We ran rMS-RPBEl on a (100) film of Ag5Al3 (about 9 Å thick ({103} on the underlying tetragonal axes)) and found that its N(E) within ~0.2 eV of EF is 0.333 states/eV per atom. We ran DFT-r2SCAN on the (100) Nb2IrSi2 surface (P4/mbm, No. 127) (6.1 Å film) and found that its N(E) within ~0.2 eV of EF is 0.584 states/eV per atom. We ran HSE12s on the (001) Co2Ag2Cu surface (C2/m, No. 12) (11.0 Å film) and found that its N(E) within ~0.2 eV of EF is 0.254 states/eV per atom, its spin polarization around the Fermi energy is -7.88 % and its largest local magnetic moment (spin contribution) is 2.407 μ_B. We ran AM05 on the (001) La3Co surface (Pnma, No. 62) (6.5 Å film) and found that its N(E) within ~0.2 eV of EF is 1.212 states/eV per atom. When LaRhAsF (P4/nmm, No. 129) is calculated with DFT-PBEsol, the N(E) within ~0.2 eV of EF is 0.431 states/eV per atom, the Hill shear modulus is 65.77 GPa, the Young's modulus (Voigt–Reuss–Hill average) is 167.4 GPa, the elastic stiffness c11 is 209.2 GPa, the elastic stiffness c12 is 95.63 GPa and the elastic stiffness c13 is 87.97 GPa. When the (110) IrRh4 surface (I4/m, No. 87) (4.2 Å film) is calculated with DFT-r2SCAN, the N(E) within ~0.2 eV of EF is 2.083 states/eV per atom. We ran BEEF-vdW on the (101) surface of Sr2YCu3O6 (P4/mmm) (7.1 Å film) and found that its N(E) within ~0.2 eV of EF is 0.396 states/eV per atom. When CaMgBi (I4/mmm, No. 139) is calculated with DFT-r2SCAN, the N(E) within ~0.2 eV of EF is 0.196 states/eV per atom. When the (010) Ag2GaS3 surface (Cc, No. 9) (12.0 Å film) is calculated with r2SCAN+D4, the N(E) within ~0.2 eV of EF is 0.668 states/eV per atom. When a slab cut parallel to the (001) plane of Mn4GeS8 (about 14 Å thick (on the ordered crystal's own axes), with Se for the outermost S) is calculated with DFT-PBEsol, the N(E) within ~0.2 eV of EF is 0.449 states/eV per atom, the spin polarization around the Fermi energy is 53.17 % and the largest local magnetic moment (spin contribution) is 1.216 μ_B. When the (10-11) surface of Sc2Hf3N4 (P-3m1) (8.1 Å film) is calculated with DFT-r2SCAN, the N(E) within ~0.2 eV of EF is 0.395 states/eV per atom. When the (001) Ti5TaRu6 surface (Immm, No. 71) (13.0 Å film) is calculated with DFT-PBEsol, the N(E) within ~0.2 eV of EF is 0.636 states/eV per atom. We ran WC on the (100) Ta2NbWRu2 surface (Cmmm, No. 65) (8.9 Å film) and found that its N(E) within ~0.2 eV of EF is 0.843 states/eV per atom. When the (101) surface of NiFe (I41/amd) (12.5 Å film) is calculated with BEEF-vdW, the N(E) within ~0.2 eV of EF is 1.146 states/eV per atom, the spin polarization around the Fermi energy is -73.63 % and the largest local magnetic moment (spin contribution) is 2.872 μ_B. We ran DFT-r2SCAN on the (110) MgSc3Ru2 surface (P4/mmm, No. 123) (9.1 Å film) (remark: doubtful) and found that its N(E) within ~0.2 eV of EF is 0.797 states/eV per atom. When the (010) ordered In0.6Ga0.4Te surface (C2/m, No. 12) (8.5 Å film) is calculated with DFT-HSE06, the N(E) within ~0.2 eV of EF is 0.295 states/eV per atom.